{"formula": "Sc2CaS4", "sg": "Pnma, no. 62", "xc": "HSE06 hybrid DFT", "theoretical min. direct gap [eV]": 2.26}
{"formula": "CaCdSe2", "sg": "P3m1", "xc": "r2SCAN meta-GGA", "net spin moment [μB per atom]": 0.00}
{"formula": "Hf2GaO4", "sg": "Cm, no. 8", "xc": "r2SCAN meta-GGA", "net spin moment [μB per atom]": 0.00}
{"formula": "ZnCu2O4", "sg": "I4_1/amd, no. 141", "xc": "r2SCAN+U", "compression modulus [GPa]": 99}
{"formula": "UReO6", "sg": "P21", "xc": "r2SCAN+rVV10", "ΔHf [eV atom⁻¹]": -2.48}
{"formula": "cubic zirconium oxide sulfide", "xc": "the RPA on two polymorphs", "RPA correction to the energy relative to the starting structure [meV per atom]": 0.0, "RPA energy relative to the starting structure [meV per atom]": 0.0}
{"formula": "Rh2Co", "sg": "P6_3/mmc, no. 194", "xc": "r2SCAN+DMFT at 600 K with a fixed double counting, paramagnetic", "band gap of the paramagnetic state from DMFT [eV]": 0.0, "largest DMFT instantaneous local moment m_inst along the spin quantisation axis [μB]": 1.72, "DMFT long-time local moment along one axis in the paramagnetic state, maximum over sites [μB]": 1.00}
{"formula": "Fe5SiB2", "sg": "I4/mcm, no. 140", "xc": "r2SCAN with spin-orbit coupling, self-consistent", "MCA constant K from self-consistent r2SCAN calculations [MJ/m³]": -0.44, "self-consistent r2SCAN magnetic anisotropy energy per magnetic atom [meV]": -0.044}
{"formula": "TaHf2MnN5", "sg": "C2, no. 5", "xc": "r2SCAN meta-GGA", "ΔHf [eV atom⁻¹]": -1.43}
{"formula": "ScSbS3", "sg": "P2_1/m, no. 11", "xc": "HSE06+D3", "theoretical min. direct gap [eV]": 1.53, "theoretical Eg^SOC [eV]": 1.14, "crystallographic density Dx [g/cc]": 3.96, "energy relative to the most stable decomposition products [meV per atom]": 50}
{"formula": "IrNiRbCsO6", "sg": "R-3m, no. 166", "xc": "r2SCAN meta-GGA", "theoretical bandgap [eV]": 0.00}
{"formula": "CoMn4SiB2", "sg": "Amm2, no. 38", "xc": "r2SCAN meta-GGA", "maximum local magnetic moment [μB]": 3.13, "spontaneous magnetization [T]": 1.75, "absolute spin polarisation at the Fermi level [%]": 15, "magnetic energy difference ΔE = E_other − EFM (lowest-energy other order) [meV per magnetic atom]": 12}